AlN(10-10), with one NH2 on each top Al and one H on each top N, after adsorbing 6.5 HCl per nm², 0.93 nm² cell / r2SCAN+rVV10 / highest occupied level of the slab's upper half (relative to vacuum) -5.84 eV / lowest unoccupied level of the slab's upper half (relative to vacuum) -1.23 eV
NiAs-type CuSn, crystal structure from r2SCAN / r2SCAN with spin–orbit coupling + Boltzmann transport with a constant mean free path (remark: the same calculation in r2SCAN missed its lab check) / ordinary weak-field Hall coefficient at 295 K (negative if electron-like) (field along a) -0.422 ×10⁻¹⁰ m³/C / ordinary weak-field Hall coefficient at 295 K (negative if electron-like) (field along c) -0.971 ×10⁻¹⁰ m³/C / ordinary weak-field Hall coefficient at 295 K (negative if electron-like) (averaged over directions) -0.605 ×10⁻¹⁰ m³/C
Sr3Tl5 (Cmcm, orthorhombic), r2SCAN-relaxed structure, b < a < c / HSE / ballistic conductance per area (across the (001) plane) 0.271 ×10¹⁵ S/m² / ballistic conductance per area (across the (100) plane) 0.230 ×10¹⁵ S/m² / ballistic conductance per area (across the (010) plane) 0.223 ×10¹⁵ S/m² / ballistic conductance per area (across the (110) plane) 0.241 ×10¹⁵ S/m² / ballistic conductance per area (across the (101) plane) 0.252 ×10¹⁵ S/m² / ballistic conductance per area (across the (011) plane) 0.254 ×10¹⁵ S/m²
amorphous Al2O3 with 7.2 OH per nm², WF6 adsorbed on a full inhibitor layer of aniline (bound by aniline + OH* → C6H6N* + H2O; 4.5 per nm²), 1.11 nm² cell, gas at 10 Pa / transition-state theory on optB88-vdW//r2SCAN+rVV10 (remark: not checked against measurements; one patch of a glass that a learned potential made; the slab has a lower form; with estimated vibrations) / log10 of the equilibrium fractional coverage by the intact molecule, ignoring reactions (400 °C) -9.4
V_O near the Al2O3/Al0.25Ga0.75N(0001) interface, 0.8 Å into the amorphous Al2O3 from interface 1, the Ga face, (0001), of Al0.25Ga0.75N against Al2O3, total charge +2, reaction: H in the O vacancy + H on a nearby anion → the vacancy + H2 / r²SCAN (remark: one path at one site in one model; only H's modes are counted; not checked against measurements) / zero-point correction to the forward barrier (with hydrogen) -0.128 eV / zero-point correction to the forward barrier (with deuterium) -0.090 eV / zero-point correction to the reverse barrier (with hydrogen) -0.041 eV / zero-point correction to the reverse barrier (with deuterium) -0.029 eV / zero-point correction to the reaction energy (with hydrogen) -0.087 eV / zero-point correction to the reaction energy (with deuterium) -0.062 eV
bare (110)-oriented tungsten surface, ordered monolayer of the thiol C11H24S (R-SH → RS* + ½ H2, R = undecyl), packing density 4.04 molecules/nm², 2 per supercell / optB88-vdW on rev-vdW-DF2 geometries (remark: this kind of calculation missed its lab check; such changes were mostly too negative; noisy by about 0.05 eV) / change in work function on coating -1.99 eV
an isolated pair of neutral F and Co atoms, lowest electronic state found, head-on collision, by centre-of-mass energy / scalar-relativistic ωB97M-V (remark: not checked against measurements) / distance of closest approach (at 1 eV) 1.312 Å / distance of closest approach (at 3 eV) 1.261 Å / distance of closest approach (at 10 eV) 1.149 Å / distance of closest approach (at 30 eV) 0.988 Å / distance of closest approach (at 100 eV) 0.764 Å / distance of closest approach (at 300 eV) 0.567 Å
adsorbed OH on clean CoSi2(111) with a Si–Co–Si triple layer as the outermost layer, molecularly adsorbed at 0.91 per nm² / rev-vdW-DF2 (remark: not checked against measurements) / adsorption energy (negative if bound) -3.86 eV
clean (100)-oriented TiN surface, reaction APTES → Si(OEt)2(C3H8N)* + OEt* (APTES = (3-aminopropyl)triethoxysilane), 1.16 nm² periodic slab, gas held at 10 Pa / transition-state theory on r2SCAN+rVV10 (remark: this method missed its lab check on sticking probabilities; crowded by its periodic images; the product can fall back, so it assumes a further step that takes 1 s; the product is barely a minimum) / log10 of the net rate per site in s⁻¹, ignoring competing reactions (150 °C) -7.6 / log10 of the net rate per site in s⁻¹, ignoring competing reactions (250 °C) -5.7 / log10 of the net rate per site in s⁻¹, ignoring competing reactions (350 °C) -4.4 / log10 of the net rate per site in s⁻¹, ignoring competing reactions (450 °C) -3.4
Mo (110), bare, Si(NCO)4 adsorbed, 1.12 nm² of surface per supercell / r2SCAN+rVV10 / change in the cell's dipole moment on adsorption (positive if its positive end points outward) -0.26 e Å / change in work function on adsorption 0.37 eV / zero-point correction to the adsorption energy -0.13 eV / harmonic entropy of adsorption (250 °C, 1 bar) -311 J/(mol K)
the gas-phase reaction InCl2(OtBu) → InCl(OtBu) + Cl / r2SCAN-D4//PBE0-D3(BJ) (remark: not checked against measurements) / bond dissociation enthalpy at 298 K 355.1 kJ/mol
adsorbed Ta(HCl)(NH)Cl2 on ε-TaN(10-11) (N termination) / rev-vdW-DF2 (remark: some starts fell apart, so it may be short-lived) / shortest bond from adsorbate Ta to surface N 2.12 Å / shortest bond from adsorbate Ta to surface Ta 2.79 Å / shortest bond from adsorbate Cl to surface Ta 2.54 Å / shortest bond from adsorbate N to surface Ta 2.16 Å / longest Ta-Cl bond length within the adsorbate 2.95 Å / Cl-H bond length within the adsorbate 1.32 Å
BN adsorbate on NbSi2(10-12), Si-terminated / rev-vdW-DF2 / shortest bond from adsorbate B to surface Si 2.12 Å / shortest bond from adsorbate B to surface Nb 2.40 Å / shortest bond from adsorbate N to surface Si 1.74 Å / shortest bond from adsorbate N to surface Nb 2.29 Å / B-N bond length within the adsorbate 1.41 Å
aqueous cleavage of the Si-O bond of Si(OH)2-O in the ring Si(OH)2O(Si(OH)2O)2 (a cluster model of strained SiO2) by water (helped by H3PO4), with 3 extra explicit water molecules and 1 M etchant, via an associative route / PBE0-D3(BJ)/SMD//B3LYP-D4 (remark: this method missed its lab check; the change with temperature is unreliable) / log10 of the Eyring rate per bond in s⁻¹ (80 °C, 1 mol/L of etchant) 1.2 / log10 of the Eyring rate per bond in s⁻¹ (160 °C, 1 mol/L of etchant) 1.0
gaseous InH2(tBu) / PBE0-D3(BJ) / In-H distance (centre to ligand) 1.736 Å / In-C distance (centre to ligand) 2.194 Å / intrinsic atomic orbital charge on the central In 0.63 e / Bader charge on the central In 1.12 e
gas-phase dissociative electron attachment e⁻ + BH(NMe2) → B(NMe2) + H⁻ / CCSD(T)//ωB97X-D3(BJ) (remark: not checked against measurements) / thermochemical threshold energy at 0 K 2.19 eV
gas-phase ion-pair formation e⁻ + BMe2I → BMeI⁺ + CH3⁻ + e⁻ / PBE0-D3(BJ)//ωB97X-D3(BJ) (remark: not checked against measurements) / thermochemical threshold energy at 0 K 10.99 eV
second intermediate along the pathway by which HF breaks the Si–Sn bond of Si(OH)3-SnH3 (a cluster representing SiGeSn) in water, 3 further explicit waters, etchant at 1 mol/L, associative path; at this point: with the bond broken and a new group on the center / B3LYP-D4/C-PCM / Si-Sn distance (bond to the leaving group) 4.498 Å / Si-F distance (new bond) 1.607 Å / angle between the new bond and the bond to the leaving group 124 degrees
rs-ZnO with 16.7 cation% Cd, cell and ions relaxed to zero stress, single Zn40Cd8O48 SQS cell / r2SCAN+rVV10 / volume per cation site 20.38 Å³
amorphous HfO2 with 6.7 OH per nm², reaction [C6H5S]* + HfCp(NMe2)3 → NMe2* + [C6H5S]Hf(C5H5)(NMe2)2 (HfCp(NMe2)3 = (cyclopentadienyl)tris(dimethylamido)hafnium) at a full inhibitor layer of benzenethiol (bound by PhSH + OH* → C6H5S* + H2O; 4.2 per nm²), 1.19 nm² cell, gas at 10 Pa / transition-state theory on r2SCAN+rVV10 (remark: not checked against measurements; a higher saddle may lie on the way; from a constrained structure, not a true saddle; one patch of a glass that a learned potential made; with estimated vibrations) / log10 of the prefactor of the reaction from the adsorbed state in s⁻¹ (250 °C) 8.1 / log10 of the rate constant of the reaction from the adsorbed state in s⁻¹ (250 °C) -24.6
aqueous protolytic equilibrium [Sn(OH)2(H2O)4]²⁺ ⇄ [Sn(OH)3(H2O)3]⁺ + H⁺ / ωB97M-V/SMD//B3LYP-D4 with 12 explicit outer waters plus a DLPNO-CCSD(T) correction found without them (remark: the same calculation in ωB97M-V/SMD missed its lab check; the method's mean absolute error on like measurements is 1.9 log units; a structure keeps a stray imaginary mode) / pKa at 25 °C 0.0
bare (111)-oriented rhodium surface, surface Rh atom (bonded to 9 Rh, and to C and Al of the adsorbate; 0.2 Å above the adsorbate-free surface's top heavy atom) beside intact adsorbed AlMe2Cl, surface coverage 1.01 nm⁻² / PBEsol ΔSCF on r2SCAN+rVV10 geometries (remark: its lab check passed, but had no case like this; partly dissociated, with a bond stretched by over 18%; at best metastable, as a reacted form is lower) / core-level Rh 3d5/2 binding energy (from the Fermi level, calibrated to one measured line) 307.12 eV / core-level Rh 3d5/2 binding-energy shift (relative to the substrate's own line) -0.09 eV
indium gallium zinc oxide (P2/m, monoclinic), Cr_Ga defect, Ga/Zn row ordering, q = 0, S = 3/2, near-Cs symmetry / DD-PBE0 on HSE06 geometries / net spin on all the Cr atoms 2.81 electrons / net spin on all the Ga atoms 0.02 electrons / net spin on all the In atoms 0.01 electrons / net spin on all the O atoms 0.15 electrons / net spin on all the Zn atoms 0.01 electrons
OH-terminated β-Ga2O3(010) with 5.8 terminal and 5.8 bridging hydroxyls per nm², N atom (in C6H18HfN3; bonded to 2 C and Hf; one of 2 alike) of the adsorbed product of the step O-H* + Hf(NMe2)4 → O-Hf(NMe2)3* + HNMe2, surface coverage 0.73 nm⁻² / r2SCAN ΔSCF on r2SCAN+rVV10 geometries (remark: not checked against measurements; the product may have lower forms) / core-level N 1s binding-energy shift (relative to N bonded to 2 C and Hf in gaseous Hf(NMe2)4) -0.92 eV / initial-state part of the N 1s shift (relative to N bonded to 2 C and Hf in gaseous Hf(NMe2)4) -0.10 eV / final-state (screening) part of the N 1s shift (relative to N bonded to 2 C and Hf in gaseous Hf(NMe2)4) -0.82 eV
In-Zn-O in the amorphous phase (In:Zn at. ratio 1:3), Zn atom (bonded to 4 O; 3.83 Å from the defect) at an O vacancy (charge +2; the missing O was bonded to 2 In and 1 Zn; nearest metals In at 2.3 Å, Zn at 2.3 Å, In at 2.7 Å, Zn at 2.8 Å and Zn at 2.9 Å) / r²SCAN (remark: not checked against measurements; a learned potential made the glass; without the cell's charged background, about 0.2 eV higher per unit of positive charge; with the core hole its sign may differ) / initial-state Zn 1s binding-energy shift (relative to its element's mean in the defect-free film) 0.46 eV / initial-state Zn 1s binding-energy shift (relative to the same atom without the defect) 0.00 eV
one Al atom on free-standing single-layer trigonal-prismatic (1H) MoS2 with one top-face S vacancy, at 2% biaxial tensile strain / rev-vdW-DF2 on r2SCAN+rVV10 geometries (remark: not checked against measurements; assumes that the spin changes freely) / barrier to pass through the sheet from where it lands (from above) 3.19 eV / barrier to pass through the sheet from where it lands (from below) 2.78 eV
copper (Fm-3m, cubic), interstitial-substitutional B-P pair (P on the Cu site), cell with 108 lattice sites, defect–defect distance 3.40 Å, 3 bridging host atoms, B 6-fold coordinated to Cu / RPBE on rescaled r2SCAN geometries (remark: not checked against measurements; the lone B has another site of nearly the same energy) / binding energy (positive if they attract) -0.053 eV
rhombohedral InGaZnO4 (R3m) with Hf substituting for 11.1% of the Ga (1.4×10²¹ dopants per cm³), host crystal with unmixed Ga and Zn layers at its undoped r2SCAN lattice constants, regularly spaced neutral dopants, without spin-orbit effects / HSE06 on r2SCAN geometries (remark: this method missed its lab check) / theoretical change in the band gap on doping (between the host-like band edges) -0.041 eV
GaF3(01-12) surface at a six-coordinate site, reaction Ga* + 3 F* + 2 SiCl4(g) → Ga vacancy + GaFCl2(g) + 2 SiFCl3(g) at a top Ga atom (originally bonded to 6 F), periodic surface cell, 2.01 nm² in area / r2SCAN+rVV10 (remark: this method missed its lab check on which materials etch) / overall reaction energy per atom removed 2.78 eV
zinc-blende InAs (F-43m), Ge on As's site, charge -1 / GGA-PBEsol (remark: the host's gap nearly or wholly closes in this functional) / stretching force constant between Ge and In (the 4 nearest In) 6.5 eV/Å²
gaseous Si3H8, name: trisilane / PBE0-D3(BJ)//ωB97X-D3(BJ) (remark: not checked against measurements; the ion is at best metastable) / adiabatic electron affinity 0.00 eV / anion vertical detachment energy 0.95 eV
charge-compensated Ca-doped tetragonal Hf0.5Zr0.5O2 (P42/nmc) with Ca on 3.12% of cation sites and vacancies on 1.56% of O sites, film constrained in plane to the (111) net of the polar phase, biaxially strained by 0%, own lowest-energy orientation, alloy modeled by one Zr16Hf15CaO63 SQS / r2SCAN+rVV10 / effective coordination number of O 3.3 / mean bond length of O 2.147 Å